the reaction MeCpH* → (MeCp)* + H* on Si-terminated PtSi(011) (axes b < a < c) (MeCpH: 1-methylcyclopentadiene) was studied in r2SCAN+rVV10//rev-vdW-DF2 (remark: not checked against measurements), where its reaction energy relative to isolated adsorbed species, without coadsorbate interactions equals 0.08 eV.
Within optB88-vdW//rev-vdW-DF2, the reaction Ru(cymene)(chd)* → Ru(chd)* + cymene* on Ru(10-15) (chd: 1,3-cyclohexadiene, cymene: p-cymene) (remark: this method puts whole depositions too far uphill) is found to have a reaction energy relative to isolated adsorbed species, without coadsorbate interactions of -0.57 eV.
O* + NH<sub>2</sub>* → OH* + NH* on Si-terminated CoSi<sub>2</sub>(111) was studied in RPBE//rev-vdW-DF2 (remark: not checked against measurements), where its reaction energy relative to isolated adsorbed species, without coadsorbate interactions equals 0.49 eV.
the reaction cyclo[CH2CH2CH2CHCH]* → cyclo[CH2CH2CHCHCH]* + H* on Mo/Si-terminated tetragonal MoSi2(110) was studied in rev-vdW-DF2 (remark: not checked against measurements), where its reaction energy relative to isolated adsorbed species, without coadsorbate interactions equals 0.15 eV.
breakdown of CHC already adsorbed on Si-terminated NiSi<sub>2</sub>(111) into CH* and adsorbed C was studied in optB88-vdW//rev-vdW-DF2 (remark: not checked against measurements), where its reaction energy relative to isolated adsorbed species, without coadsorbate interactions equals 1.17 eV.
the surface reaction Al(C<sub>2</sub>H<sub>5</sub>)<sub>2</sub>Cl_ads → Al(C<sub>2</sub>H<sub>5</sub>)<sub>2</sub>_ads + Cl_ads on IrAl(110), Al/Ir termination was studied in rev-vdW-DF2 (remark: this method puts whole depositions too far uphill), where its reaction energy relative to isolated adsorbed species, without coadsorbate interactions equals 0.21 eV.
Within rev-vdW-DF2//r2SCAN+rVV10, the reaction MoO2Cl2 → MoO2Cl* + Cl* at a full inhibitor layer of ethanol (bound by EtOH → C2H5O* + ½ H2; 5.4 per nm²), less one molecule per cell, on clean Co(0001) (1.47 nm² surface unit cell) (remark: not checked against measurements; the reference layer relaxed to a lower form) is found to have a reaction energy from the separated reactants to the adsorbed products of -1.86 eV.
Within RPBE//rev-vdW-DF2, Al(C<sub>2</sub>H<sub>5</sub>)Cl<sub>2</sub>* -> Al(C<sub>2</sub>H<sub>5</sub>)Cl* + Cl* on γ-TiAl(110) with Al termination (remark: this method puts whole depositions too far uphill) is found to have a reaction energy relative to isolated adsorbed species, without coadsorbate interactions of 0.17 eV.
Within HSE06-D3(BJ)//r2SCAN+rVV10, the reaction HfCpCl3 → Hf(C5H5)Cl2* + Cl* (opening one of the surface's Si-Si bonds; HfCpCl3 = trichloro(cyclopentadienyl)hafnium) on Si(100)-(2×1):H with one H per dimer atom (1.18 nm² surface unit cell) (remark: not checked against measurements) is found to have a reaction energy from the separated reactants to the adsorbed products of 0.22 eV.
Within HSE06-D3(BJ)//r2SCAN+rVV10, the reaction O-[C4H12NSi]* + Hf(NMe2)4 → O-Hf(NMe2)3* + [C4H12NSi]NMe2 (Hf(NMe2)4 = tetrakis(dimethylamido)hafnium) at a full inhibitor layer of bis(dimethylamino)dimethylsilane (bound by SiMe2(NMe2)2 + H* → SiC4H12N* + C2H7N; 1.7 per nm²), less one molecule per cell, on amorphous HfO<sub>2</sub> film surface with an areal OH density of 6.7/nm² (1.19 nm² surface unit cell) (remark: not checked against measurements; one patch of a glass that a learned potential made; other bonds change too; the separated products may be too high) is found to have a reaction energy between isolated reactants and isolated products of -0.36 eV.
The reaction OH* + HexSH → C6H13S* + H2O (HexSH = hexanethiol) on methyl-terminated amorphous SiO<sub>2</sub> with residual OH (2.8 Si-CH<sub>3</sub> and 1.4 OH per nm²), a model of SiOCH (1.45 nm² surface unit cell) was studied in ωB97M-V//r2SCAN+rVV10 (remark: not checked against measurements; one patch of a glass that a learned potential made; the slab may have a lower form), where its reaction energy from the separated reactants to the adsorbed products equals -0.09 eV, its reaction energy between isolated reactants and isolated products equals 0.24 eV and its gaseous product desorption energy equals 0.34 eV.
Within RPBE//rev-vdW-DF2, the reaction Rh(acac)(cod)* + O* → Rh(cod)* + CH3C(O)2CHC(CH3)O* on Rh(111) (acac: acetylacetonate, cod: 1,5-cyclooctadiene) (remark: this method puts whole depositions too far uphill) is found to have a reaction energy relative to isolated adsorbed species, without coadsorbate interactions of 0.32 eV.
Within rev-vdW-DF2, the reaction Si<sub>2</sub>H<sub>6</sub>* + F* → SiH<sub>3</sub>SiH<sub>2</sub>* + HF* on Mo(110) precovered with 7.1 F per nm² (1.12 nm² surface supercell) (remark: not checked against measurements; the layer rearranges into a higher form than its reference, and a lower one may exist; an adsorbate has partly split; an adsorbed state may be short-lived; it may split as it lands) is found to have a reaction energy relative to isolated adsorbed species, without coadsorbate interactions of -0.02 eV.
Within rev-vdW-DF2, the surface step NH<sub>3</sub>* + O* → NH<sub>2</sub>* + OH* on the (111) face of nickel (remark: not checked against measurements) is found to have a reaction energy relative to isolated adsorbed species, without coadsorbate interactions of 0.24 eV.
decomposition of surface-bound SiCl<sub>2</sub>I<sub>2</sub> to SiCl<sub>2</sub>I* and I* on Ru/Si-terminated CsCl-type RuSi (110) was studied in rev-vdW-DF2 (remark: not checked against measurements), where its reaction energy relative to isolated adsorbed species, without coadsorbate interactions equals -1.82 eV.
the reaction CHCCHCHCCH* → CHCCHCHC* + CH* on W(110) was studied in RPBE//rev-vdW-DF2 (remark: not checked against measurements), where its reaction energy relative to isolated adsorbed species, without coadsorbate interactions equals -0.01 eV.
The reaction [CH3S]* + Mo(CO)6 → [CH3S]Mo(CO)5* + CO at a full inhibitor layer of methanethiol (bound by MeSH + OH* → CH3S* + H2O; 4.5 per nm²), less one molecule per cell, on amorphous Al<sub>2</sub>O<sub>3</sub> film surface with an areal OH density of 7.2/nm² (1.11 nm² surface unit cell) was studied in r2SCAN+rVV10 (remark: not checked against measurements; one patch of a glass that a learned potential made; the slab has a lower form), where its reaction energy from the separated reactants to the adsorbed products equals -0.27 eV and its reaction energy between isolated reactants and isolated products equals -0.11 eV.
Within rev-vdW-DF2 on r2SCAN+rVV10 geometries, the reaction Si-H + HBr → Si-Br + H2 of one molecule with one Si-H bond in hydrogenated a-SiCN containing 39 atom % H (Si<sub>36</sub>N<sub>22</sub>C<sub>28</sub>H<sub>54</sub> supercell) (single site chosen for low TS energy, bond length: 1.5 Å, attacked Si coordination: 1 H + 2 N + 1 C, leaving H coordination: 1 Si) (remark: the same calculation in r2SCAN+rVV10 missed its lab check on reaction energies; the glass is a bond-switching model) is found to have a reaction energy ΔE (from the isolated molecule and bare glass, byproduct released as gas, negative if favorable) of -1.03 eV.
Within RPBE//rev-vdW-DF2, the elementary step *SiCH₂CHCH₂ → *CH₂CHCH₂ + *Si on the Co/Si-terminated (100) facet of CoSi (remark: not checked against measurements) is found to have a reaction energy relative to isolated adsorbed species, without coadsorbate interactions of 0.05 eV.
Within r2SCAN+rVV10//rev-vdW-DF2, the fragmentation SiBr<sub>3</sub>N(CH<sub>3</sub>)<sub>2</sub>(a) → N(CH<sub>3</sub>)<sub>2</sub>(a) + SiBr<sub>3</sub>(a) on (210)-oriented TiSi with silicon termination (axis convention b < c < a) (remark: not checked against measurements) is found to have a reaction energy relative to isolated adsorbed species, without coadsorbate interactions of -1.04 eV.
Within RPBE//rev-vdW-DF2, MoO(OH)Cl<sub>2</sub>* → MoOCl<sub>2</sub>* + OH* on Si-terminated Mo<sub>5</sub>Si<sub>3</sub>(110) (remark: this method puts whole depositions too far uphill; a bond is so stretched that an adsorbate may be little more than its pieces) is found to have a reaction energy relative to isolated adsorbed species, without coadsorbate interactions of 0.03 eV.
Within rev-vdW-DF2, the reaction Al(CH3CH(CH2)CH3)3Cl* + RhCl2* → Al(CH3CH(CH2)CH3)2Cl* + Rh(CH3CH(CH2)CH3)Cl2* on Al/Rh-terminated RhAl(110) (remark: this method puts whole depositions too far uphill; an adsorbate has partly split) is found to have a reaction energy relative to isolated adsorbed species, without coadsorbate interactions of -0.84 eV.
Within optB88-vdW//rev-vdW-DF2, the reaction Ti(NH2)Cl3* → TiCl3* + NH2* on N/Ti-terminated TiN(100) (remark: this method puts whole depositions too far uphill) is found to have a reaction energy relative to isolated adsorbed species, without coadsorbate interactions of 1.64 eV.
The reaction Sb (second layer) + Ge (top layer) → Sb (top layer) + Ge (second layer) (direct exchange between the top two layers; the two bonded atoms swap places directly, with no adatom or vacancy to help) on 2×1 reconstruction of the clean Ge(001) surface (surface cell area 2.56 nm²) was studied in HSE06-D3(BJ)//r2SCAN+rVV10 (remark: not checked against measurements; a bare dimer is flat rather than buckled in some state; the reference surface relaxed to a lower form), where its reaction energy ΔE equals -0.54 eV.